At the r2SCAN molecular dynamics level, one impact of a neutral 5 eV H atom on HfO2(-111) (monoclinic, clean surface) (normal impact, in-plane distance from the aim point 0.80 Å for O (depth 1.2 Å) and 1.59 Å for Hf (depth 1.2 Å), sample at 0 K, depths referenced to the topmost host atom, negative outward) (remark: the total energy wasn't well conserved; one trajectory, not a mean) shows a kinetic energy of the slab (at 0.3 fs) of 0.00 eV, a kinetic energy of the slab (at 2.3 fs) of 0.00 eV, a kinetic energy of the slab (at 4.3 fs) of 0.00 eV, a kinetic energy of the slab (at 6.3 fs) of 0.00 eV, a kinetic energy of the slab (at 8.5 fs) of 0.01 eV and a kinetic energy of the slab (at 11.7 fs) of 0.20 eV. At the r2SCAN with a full core hole level, an O atom (neighbours Ga at 2.07 Å (which has 5 O), In at 2.13 Å (6 O), In at 2.16 Å (6 O), In at 2.27 Å (6 O)) in amorphous In-Ga-Zn oxide (In:Ga:Zn = 3:2:1) (defect-free, quenched sample 7, 1 eV broadening, energy scale calibrated to ZnO's measured peak) (remark: not checked against measurements; a learned potential made the glass) shows a peak cross-section of the O K-edge absorption (1st of 2 peaks) of 1.00 Mb and a peak cross-section of the O K-edge absorption (2nd of 2 peaks) of 0.86 Mb. At the LAK ΔSCF on r2SCAN geometries level, an In atom (neighbours O at 2.03, 2.12 and 2.19 Å; H at 1.78 Å; nearest metal Zn at 3.30 Å; 1.78 Å from the defect) at an O vacancy holding one H (charge +1; as H on metal; the missing O was bonded to 4 In; nearest metals In at 2.0 Å, In at 2.4 Å, In at 2.5 Å, In at 2.7 Å and Zn at 3.1 Å) in a-InZnO (In:Zn = 5:1) (remark: not checked against measurements; a learned potential made the glass; without the cell's charged background, about 0.2 eV higher per unit of positive charge) shows a core-level In 3d binding-energy shift (relative to its element's mean in the defect-free film) of 0.45 eV. At the r²SCAN level, an In atom (bonded to 5 O; 2.59 Å from the defect) at an O vacancy holding one H (charge -1; as H on metal; the missing O was bonded to 2 In and 1 Ga; nearest metals In at 1.6 Å, Ga at 1.8 Å, In at 2.2 Å, In at 3.5 Å and In at 3.5 Å) in a-InGaO (In:Ga = 2:1) (remark: such values missed their lab check, which had only other elements; a learned potential made the glass; it may ionize in a larger cell; metals trap two of the electrons, and in HSE06 such forms are almost never as stable as charge +1) shows a quadrupole coupling C_Q of ¹¹⁵In of -292 MHz and a field-gradient asymmetry η of 0.61. At the CCSD(T)//ωB97X-D3(BJ) level, the gas-phase dissociative ionization e⁻ + BCl2(StBu) → BCl2⁺ + StBu + 2 e⁻ (remark: not checked against measurements) shows a thermochemical threshold energy at 0 K of 11.75 eV. According to HSE06 on r2SCAN geometries, an O atom (bonded to 1 In and 3 Zn at 1.88 to 2.14 Å) in a-InZnO (In:Zn = 1:3) (defect-free, melt-quenched sample 5) (remark: such values missed their lab check; a learned potential made the glass) has a quadrupole coupling C_Q of ¹⁷O of -2.87 MHz. According to r2SCAN+rVV10, the ligand transfer F* + Hhfac → hfac* + HF, which hands hfac to a top Zr atom (originally bonded to 6 F) on amorphous ZrF4 (1.39 nm² cell) (remark: one site of one small amorphous model) has a zero-point correction to the adsorption energy before reaction of 0.02 eV. At the HISS level, an H-decorated N vacancy near the interface of Al0.25Ga0.75N grown pseudomorphically on GaN(0001) (1.6 Å into the Al0.25Ga0.75N from interface 2, the N face, (000-1), of GaN against Al0.25Ga0.75N) (remark: one site in one model; the passivant doesn't stay bonded at the defect; not checked against measurements) shows a passivation reaction energy (negative if exothermic) exchanging atoms with H2 molecules (Fermi level at mid-gap of GaN) of -0.07 eV. According to HSE06 ΔSCF on r2SCAN+rVV10 geometries, a surface Si atom (bonded to 3 Si, and to C of the adsorbate; 1.9 Å below the adsorbate-free surface's top heavy atom) beside reacted ZnMe2 (split into CH3ClZn (with Cl from the slab, with no bond to the surface) and CH3 (on Si)) on Si(100)-(2×1), with one Cl on each dimer atom (coverage 0.85 per nm²) (remark: its lab check passed, but had no case like this; other products may be lower) has a core-level Si 2p3/2 binding energy (from the vacuum level of the adsorbate-free surface, calibrated to one measured line) of 105.22 eV and a core-level Si 2p3/2 binding-energy shift (relative to the substrate's own line) of 0.15 eV. At the rev-vdW-DF2 level, the H-transfer step from adsorbed BH2I to the Mo(111) surface, BH2I* → BHI* + H* (remark: this method missed its lab check; the path may rise further; only an estimate, as no saddle converged; a reactant or product has no intact minimum; further bonds break past the saddle) shows an activation barrier from the adsorbed reactant of 0.04 eV. At the GGA-PBEsol level, the band of the rock of CH3 bonded to Al (the lower in wavenumber of 2 such; 2 modes per cell) at the reacting site before the step O-H* + O-AlMe2* → (O)2AlMe* + CH4 (earlier: AlMe3 monomer binds at O-H and loses Me as CH4) on amorphous InGaZnO4 with a surface OH density of 6.9 nm⁻² (simulation cell of 1.2 nm²) (remark: not checked against measurements; one small patch, and a learned potential made the glass; rough, from few k-points) shows an infrared intensity (per cell, summed over both in-plane directions) of 6.8 km/mol. At the GGA-PBEsol level, diffusion of the interstitial N along the coincidence interface of C54 TiSi2(001) with Ti-terminated TiN(111) (coincidence cell of 7:19 surface cells, in-plane misorientation 4.2°, TiN slab strained by -3.1% and -3.6%, a axis shortest and c axis longest) (remark: the same calculation in r2SCAN missed its lab check; an idealized interface; not relaxed in its magnetic state; the interface was relaxed in a higher electronic state) shows a migration barrier (along [110]) of 1.86 eV, a migration barrier (in the plane, perpendicular to [110]) of 1.86 eV, a migration barrier in the easiest direction minus the bulk's of 1.05 eV and a migration barrier in the easiest direction minus the bulk's, plus the segregation energy of -1.40 eV. According to HSE, the boron–vacancy complex (B_Si–V_N) in β-Si3N4 (at the N site with 3 Si neighbors (average distance 1.73 Å), spin moment 1 μB in the -1 charge state and 0 μB in the -2 charge state) (remark: one charge is never the lowest (negative U); the pair isn't bound at some charges) has a mass-weighted displacement ΔQ between the charge states (-1/-2) of 5.73 amu^½ Å and a largest displacement of an atom between the charge states (-1/-2) of 0.82 Å. According to TASK, an O vacancy with added F near the interface of nitrided SiO2 on the polar faces of 4H-SiC (nitrided a-SiO2 on 4H-SiC(0001), Si face, interface 1, 0.9 Å into the SiO2) (remark: one site in one model; the same calculation in HSE06 missed its lab check) has a transition level above valence band of 4H-SiC (+1/0) of 2.11 eV and a transition level above valence band of 4H-SiC (0/-1) of 2.26 eV. At the GGA-PBEsol level, the band of the Si-O stretch of OH bonded to Si (mixed with the motion of the slab's own bonds; bend of OH bonded to Si; the higher in wavenumber of 2 such; 2 modes per cell) at the reacting site after the step O-SiH2I* + H2O → O-SiH2(OH)* + HI (earlier: SiH2I2 binds at O-H and loses I as HI) on alpha-cristobalite SiO2 (101) surface carrying 4.9 × 10¹⁴ single silanols/cm² (simulation cell of 1.6 nm²) (remark: such values missed their lab check in r2SCAN+rVV10; the product may have lower forms) shows a harmonic wavenumber (intensity-weighted mean) of 939 cm-1. At the DD-PBE0 on HSE06 geometries level, the tellurium–vacancy complex (Te_As–V_Ga) in GaAs (charge 0, spin 1, about C3v symmetry, nucleus: Te with 3 Ga at 2.64 Å, part of the defect, 3.68 Å from the atom with the most spin) (remark: the ground state is unsure; probably depends on the cell's size; rough, as it's sensitive to the k-mesh; the isotropic part lacks core polarization) shows an isotropic ¹²⁵Te hyperfine coupling a of 27.5 MHz and an axial ¹²⁵Te hyperfine coupling b (A∥ = a + 2b) of 4.58 MHz.